{"compound": "hydroxylated monoclinic HfO2(001), with 7.6 bridging OH per nm²", "system": "band of the bend of OH bonded to two Hf (the 4th highest in wavenumber of 5 such; 2 modes per cell) at the reacting site after the step O-H* + (O)2HfCl2* → (O)3HfCl* + HCl (earlier: HfCl4 binds at O-H and loses Cl as HCl, then the grafted group loses Cl as HCl to another O-H; one surface proton had also moved), 1.1 nm² cell", "method": "GGA-PBEsol", "remark": "such values missed their lab check in r2SCAN+rVV10; the product may have lower forms", "intensity-weighted average harmonic wavenumber [1/cm]": 827}
{"compound": "SiO2(101) (α-cristobalite, 4.9 single silanols/nm²)", "system": "band of the O-H stretch of OH bonded to Si (2 modes per cell) at the reacting site after the step Ga-O-H* + HfCl4 → Ga-O-HfCl3* + HCl (earlier: GaMe3 binds at O-H and loses Me as CH4, then H2O replaces the grafted group's Me with OH, releasing CH4 (twice)), 1.6 nm² supercell", "method": "rev-vdW-DF2", "remark": "such values missed their lab check in r2SCAN+rVV10; the product may have lower forms", "intensity-weighted average harmonic wavenumber [1/cm]": 3666}
{"compound": "bare Ru(0001)", "system": "band of the umbrella of CH3 bonded to O (one mode per cell) at the reacting site before the step OMe* → O* + CH3* (earlier: OMe is adsorbed alone), 1.0 nm² cell", "method": "rev-vdW-DF2", "remark": "such values missed their lab check in r2SCAN+rVV10", "wave number (harmonic) [1/cm]": 1396}
{"compound": "bare (110)-oriented Mo", "system": "band of the umbrella of CH3 bonded to Mo and Si (mixed with the antisymmetric deformation of CH3 bonded to Mo and Si; 2 modes per cell) at the reacting site before the step F* + SiMe3* → SiMe3F (earlier: SiMe3F dissociates at its bond to F), 1.1 nm² supercell", "method": "rev-vdW-DF2", "remark": "such values missed their lab check in r2SCAN+rVV10", "intensity-weighted average harmonic wavenumber [1/cm]": 1304}
{"compound": "2×1-reconstructed (100) face of silicon with one hydrogen atom chemisorbed on every dimer atom", "system": "band of the N-C stretch of CH3 bonded to N (one mode per cell) at the reacting site after the step Si-H* + Hf(NEtMe)4 → Si-NEtMe* + HfH(NEtMe)3, 1.2 nm² supercell", "method": "rev-vdW-DF2", "remark": "the product may have lower forms", "wave number (harmonic) [1/cm]": 990}
{"compound": "β-Si3N4(0001) functionalized with OH at 6.0/nm² and NH at 6.0/nm²", "system": "band of the bend of NH bonded to two Si (mixed with the antisymmetric Si-N stretch of NH bonded to two Si; one mode per cell) at the reacting site after the step O-H* + SiMe3(NMe2) → O-SiMe3* + HNMe2, 1.5 nm² supercell", "method": "rev-vdW-DF2", "remark": "such values missed their lab check in r2SCAN+rVV10; the product may have lower forms", "wave number (harmonic) [1/cm]": 1155}
{"compound": "aluminum arsenide (AlAs)", "system": "complex of an arsenic vacancy and beryllium at the aluminum position, charge +2, C3v symmetry, local vibrational mode: the highest of 2 found about its light atoms, 2-fold degenerate", "method": "RPBE at r2SCAN's lattice", "harmonic wavenumber for a supercell of 64 lattice sites with single-k-point sampling [1/cm]": 587}
{"compound": "bare Ir(111)", "system": "band of the symmetric C-H stretch of CH3 bonded to Ir (one mode per cell) at the reacting site before the step Me* → CH2* + H* (earlier: Me is adsorbed alone), 1.0 nm² cell", "method": "GGA-PBEsol", "remark": "such values missed their lab check in r2SCAN+rVV10", "wave number (harmonic) [1/cm]": 2936}
{"compound": "Al2O3 (amorphous, surface OH: 7.2 nm⁻²)", "system": "band of the bend of OH bonded to two Al (the highest in wavenumber of 4 such; one mode per cell) at the reacting site after the step O-H* + HfCl4 → O-HfCl3* + HCl, 1.1 nm² supercell", "method": "r2SCAN+rVV10", "remark": "such values missed their lab check in r2SCAN+rVV10; one small patch, and a learned potential made the glass; other bonds also changed, which the equation doesn't show; the product may have lower forms", "wave number (harmonic) [1/cm]": 1308, "harmonic freq. (deuterated, H → D) [1/cm]": 963}
{"compound": "gallium nitride (GaN)", "system": "complex of lithium at the gallium position and indium at the gallium position, charge -2, Cs symmetry, local vibrational mode: the highest of 9, mostly of atoms other than the defect's Li", "method": "r²SCAN", "remark": "may lie within the host's longitudinal optical band", "wave number within the harmonic approximation [1/cm]": 772, "harmonic LVM frequency for ¹⁵N instead of ¹⁴N at one nitrogen located 1.99 Å from the defect lithium [1/cm]": 761}
{"compound": "4H-SiC", "system": "complex of phosphorus at the carbon position and magnesium at the silicon position, 4H polytype, charge -1, C3v symmetry, local vibrational mode: the 2nd highest of 5, mostly of atoms other than the defect's Mg", "method": "r²SCAN", "remark": "may lie within the host's longitudinal optical band", "wave number within the harmonic approximation [1/cm]": 967}
{"compound": "fluorinated hexagonal La2O3(0001), with 15.0 F per nm²", "system": "band of the antisymmetric La-F stretch of F bonded to three La (mixed with the antisymmetric La-F stretch of F bonded to four La; La-F stretch of F bonded to three La; 4 modes per cell), 1.2 nm² supercell", "method": "rev-vdW-DF2", "remark": "such values missed their lab check in r2SCAN+rVV10; one of several forms of this termination; less sure, as it couples to atoms that were held", "intensity-weighted average harmonic wavenumber [1/cm]": 312}